We ran PBEsol on LaAgGa3 [I-4m2, No. 119] (remark: doubtful: it includes the strain energy of another functional's geometry) and found that its ΔH_f is -0.55 eV/atom.

When PbBeS2 [P3m1] is calculated with rev-vdW-DF2, the ΔH_f is -0.66 eV/atom.

When GaVC2 [P3m1, No. 156] is calculated with r2SCAN (remark: doubtful: it includes the strain energy of another functional's geometry), the ΔH_f is 0.33 eV/atom.

We ran PBE on CoAg2Al [R-3m, No. 166] and found that its ΔH_f is 0.22 eV/atom.

When In3ScO6 [R-3, No. 148] (R-3 ordered phase, 12% dissimilar pairs) is calculated with PBE, the ΔH_f is -2.04 eV/atom.

When ordered ZnS0.875Se0.125 [P3m1, No. 156] is calculated with PBEsol, the ΔH_f is -0.79 eV/atom.

We ran PBEsol on Cs2NaF3 [P-3m1, No. 164] and found that its ΔH_f is -2.60 eV/atom.

When NaInFe4O8 [F-43m, No. 216] is calculated with rSCAN (remark: not the ground state; doubtful: it includes the strain energy of another functional's geometry), the ΔH_f is -1.65 eV/atom.

We ran MACE-MPA-0 (machine-learned potential) on MoReSe4 [P-6m2, No. 187] (remark: doubtful: it includes the strain energy of another functional's geometry) and found that its ΔH_f is -0.35 eV/atom.

We ran LDA on RbAg2SbTe4 [I-42m] and found that its ΔH_f is -0.13 eV/atom.

We ran PBEsol on Ag2CuAl [I-4m2, No. 119] and found that its ΔH_f is -0.08 eV/atom.

We ran PBEsol on MnCoNi6 [R-3m, No. 166] and found that its ΔH_f is 0.08 eV/atom.